DFT results

Q: What does HSE06 hybrid DFT give for gallium vacancy in the vicinity of the interface between a pseudomorphic Al0.5Ga0.5N layer and GaN(0001) (3.6 Å into the GaN from interface 1 (Ga-face (0001) GaN against Al0.5Ga0.5N), site bonded to 4 N) (remark: one site in one model; this method missed its lab check)?
A: The ET,vert(-1→-2) − EV(GaN) is 2.42 eV, the reorganisation energy released in charge state -2 after vertical charge transition from -1 is 0.61 eV, the ET,vert(-2→-1) − EV(GaN) is 1.28 eV, the reorganisation energy released in charge state -1 after vertical charge transition from -2 is 0.53 eV and the mass-weighted structural difference between the equilibrium geometries in charge states -1 and -2 is 1.8 amu^½ Å.

Q: What does HSE06 hybrid DFT give for V_Ga near the interface of SiO2 on polar GaN surfaces (GaN (000-1) N-face against SiO2, interface 2, 1.2 Å into GaN, site bonded to 4 N) (remark: one site in one model; a metastable level; the defect moves or rebonds away from this site; this method missed its lab check; includes rebonding)?
A: The ET,vert(-1→-2) − EV(GaN) is 2.53 eV, the reorganisation energy released in charge state -2 after vertical charge transition from -1 is 0.73 eV, the ET,vert(-2→-1) − EV(GaN) is 1.08 eV, the reorganisation energy released in charge state -1 after vertical charge transition from -2 is 0.72 eV and the mass-weighted structural difference between the equilibrium geometries in charge states -1 and -2 is 4.6 amu^½ Å.